Computed values

GaAu<sub>3</sub>Cu<sub>4</sub> (space group Immm, No. 71) by r2SCAN meta-GGA => Cu-3d N(E<sub>F</sub>) per eV per Cu atom 0.088, Au-5d N(E<sub>F</sub>) per eV per Au atom 0.070, Ga-4s N(E<sub>F</sub>) per eV per Ga atom 0.11, Ga-4p N(E<sub>F</sub>) per eV per Ga atom 0.36
Al<sub>2</sub>Cu<sub>8</sub>Si (space group C2/m, No. 12) by r2SCAN meta-GGA => Cu-3d N(E<sub>F</sub>) per eV per Cu atom 0.085, Al-3p N(E<sub>F</sub>) per eV per Al atom 0.34, Si-3p N(E<sub>F</sub>) per eV per Si atom 0.47
TiVIr2 (space group Cmcm) by r2SCAN meta-GGA => Ti-3d N(E<sub>F</sub>) per eV per Ti atom 0.37, V-3d N(E<sub>F</sub>) per eV per V atom 0.98, Ir-5d N(E<sub>F</sub>) per eV per Ir atom 0.22
Cu<sub>2</sub>Mg<sub>4</sub>Ca<sub>3</sub> (space group C2/m, No. 12) by r2SCAN meta-GGA => Ca-3d N(E<sub>F</sub>) per eV per Ca atom 0.75, Cu-3d N(E<sub>F</sub>) per eV per Cu atom 0.050
RuCoNbSc (space group P4mm, No. 99) by r2SCAN meta-GGA => Sc-3d N(E<sub>F</sub>) per eV per Sc atom 0.42, Nb-4d N(E<sub>F</sub>) per eV per Nb atom 1.11, Co-3d N(E<sub>F</sub>) per eV per Co atom 0.35, Ru-4d N(E<sub>F</sub>) per eV per Ru atom 0.34
MgZr2Ni9 (space group P4/mmm) by r2SCAN meta-GGA => Zr-4d N(E<sub>F</sub>) per eV per Zr atom 0.18, Ni-3d N(E<sub>F</sub>) per eV per Ni atom 0.39
Sn<sub>4</sub>PdIr<sub>2</sub> (space group R-3m, No. 166) by r2SCAN meta-GGA => Ir-5d N(E<sub>F</sub>) per eV per Ir atom 0.45, Pd-4d N(E<sub>F</sub>) per eV per Pd atom 0.23, Sn-5s N(E<sub>F</sub>) per eV per Sn atom 0.058, Sn-5p N(E<sub>F</sub>) per eV per Sn atom 0.30
SnLa<sub>5</sub>Se<sub>4</sub> (space group I4/m, No. 87) by r2SCAN+rVV10 => La-5d N(E<sub>F</sub>) per eV per La atom 0.66, La-4f N(E<sub>F</sub>) per eV per La atom 0.15, Sn-5s N(E<sub>F</sub>) per eV per Sn atom 0.004, Sn-5p N(E<sub>F</sub>) per eV per Sn atom 0.22, Se-4p N(E<sub>F</sub>) per eV per Se atom 0.055
V<sub>5</sub>Ti<sub>5</sub>Si<sub>6</sub> (space group Amm2, No. 38) by r2SCAN meta-GGA => Ti-3d N(E<sub>F</sub>) per eV per Ti atom 0.78, V-3d N(E<sub>F</sub>) per eV per V atom 0.91, Si-3p N(E<sub>F</sub>) per eV per Si atom 0.053
Sr2AgAl7 (space group P-4m2) by r2SCAN meta-GGA => Sr-4d N(E<sub>F</sub>) per eV per Sr atom 0.29, Ag-4d N(E<sub>F</sub>) per eV per Ag atom 0.059, Al-3p N(E<sub>F</sub>) per eV per Al atom 0.22
GaCuPtTi (space group F-43m, No. 216) by r2SCAN meta-GGA => Ti-3d N(E<sub>F</sub>) per eV per Ti atom 0.69, Pt-5d N(E<sub>F</sub>) per eV per Pt atom 0.15, Cu-3d N(E<sub>F</sub>) per eV per Cu atom 0.12, Ga-4s N(E<sub>F</sub>) per eV per Ga atom 0.007, Ga-4p N(E<sub>F</sub>) per eV per Ga atom 0.14
L21 SnNbCo<sub>2</sub> by r2SCAN meta-GGA => Co-3d N(E<sub>F</sub>) per eV per Co atom 0.12, Nb-4d N(E<sub>F</sub>) per eV per Nb atom 1.02, Sn-5s N(E<sub>F</sub>) per eV per Sn atom 0.006, Sn-5p N(E<sub>F</sub>) per eV per Sn atom 0.065
AlSr<sub>2</sub>Ge<sub>3</sub> (space group Fmmm, No. 69) by r2SCAN meta-GGA => Sr-4d N(E<sub>F</sub>) per eV per Sr atom 0.39, Al-3p N(E<sub>F</sub>) per eV per Al atom 0.31, Ge-4s N(E<sub>F</sub>) per eV per Ge atom 0.12, Ge-4p N(E<sub>F</sub>) per eV per Ge atom 0.32
Sr3NiC4 (space group C2/m) by r2SCAN meta-GGA => Sr-4d N(E<sub>F</sub>) per eV per Sr atom 0.44, Ni-3d N(E<sub>F</sub>) per eV per Ni atom 0.098, C-2p N(E<sub>F</sub>) per eV per C atom 0.27
Sn<sub>3</sub>La<sub>5</sub>P (space group P6<sub>3</sub>/mcm, No. 193) by r2SCAN meta-GGA => La-5d N(E<sub>F</sub>) per eV per La atom 0.18, La-4f N(E<sub>F</sub>) per eV per La atom 0.011, Sn-5s N(E<sub>F</sub>) per eV per Sn atom 0.003, Sn-5p N(E<sub>F</sub>) per eV per Sn atom 0.053, P-3p N(E<sub>F</sub>) per eV per P atom 0.019
Sr2Ir2Sn (space group C2/c) by r2SCAN meta-GGA => Sr-4d N(E<sub>F</sub>) per eV per Sr atom 0.11, Ir-5d N(E<sub>F</sub>) per eV per Ir atom 0.15, Sn-5s N(E<sub>F</sub>) per eV per Sn atom 0.013, Sn-5p N(E<sub>F</sub>) per eV per Sn atom 0.23
Rh<sub>5</sub>Co<sub>3</sub> (space group Cmmm, No. 65) by r2SCAN meta-GGA => Co-3d N(E<sub>F</sub>) per eV per Co atom 0.91, Rh-4d N(E<sub>F</sub>) per eV per Rh atom 0.89
Ga<sub>2</sub>AgY (space group Pnma, No. 62) by r2SCAN meta-GGA => Y-4d N(E<sub>F</sub>) per eV per Y atom 0.18, Ag-4d N(E<sub>F</sub>) per eV per Ag atom 0.013, Ga-4s N(E<sub>F</sub>) per eV per Ga atom 0.011, Ga-4p N(E<sub>F</sub>) per eV per Ga atom 0.056
Bi<sub>2</sub>PtPd<sub>4</sub> (space group C2/m, No. 12) by r2SCAN meta-GGA => Pd-4d N(E<sub>F</sub>) per eV per Pd atom 0.27, Pt-5d N(E<sub>F</sub>) per eV per Pt atom 0.35, Bi-6s N(E<sub>F</sub>) per eV per Bi atom 0.063, Bi-6p N(E<sub>F</sub>) per eV per Bi atom 0.41
GaLa<sub>6</sub>Sb<sub>2</sub> (space group P-62m, No. 189) by r2SCAN+rVV10 => La-5d N(E<sub>F</sub>) per eV per La atom 0.61, La-4f N(E<sub>F</sub>) per eV per La atom 0.057, Ga-4s N(E<sub>F</sub>) per eV per Ga atom 0.010, Ga-4p N(E<sub>F</sub>) per eV per Ga atom 0.16, Sb-5s N(E<sub>F</sub>) per eV per Sb atom 0.008, Sb-5p N(E<sub>F</sub>) per eV per Sb atom 0.071
Ga<sub>2</sub>Ir<sub>3</sub>Hf (space group P4/mmm, No. 123) by r2SCAN meta-GGA => Hf-5d N(E<sub>F</sub>) per eV per Hf atom 0.42, Ir-5d N(E<sub>F</sub>) per eV per Ir atom 0.21, Ga-4s N(E<sub>F</sub>) per eV per Ga atom 0.011, Ga-4p N(E<sub>F</sub>) per eV per Ga atom 0.081
VNiPd6 (space group P4/mmm) by r2SCAN meta-GGA => V-3d N(E<sub>F</sub>) per eV per V atom 1.00, Ni-3d N(E<sub>F</sub>) per eV per Ni atom 1.32, Pd-4d N(E<sub>F</sub>) per eV per Pd atom 0.73
CdCu<sub>2</sub>GeTe<sub>2</sub>Se<sub>2</sub> (space group Fmm2, No. 42) by r2SCAN+rVV10 => Se-4p N(E<sub>F</sub>) per eV per Se atom 0.004
Mo<sub>4</sub>W<sub>2</sub>Nb<sub>2</sub>Ta (space group C2/m, No. 12) by r2SCAN meta-GGA => Ta-5d N(E<sub>F</sub>) per eV per Ta atom 0.37, Nb-4d N(E<sub>F</sub>) per eV per Nb atom 0.40, W-5d N(E<sub>F</sub>) per eV per W atom 0.36, Mo-4d N(E<sub>F</sub>) per eV per Mo atom 0.38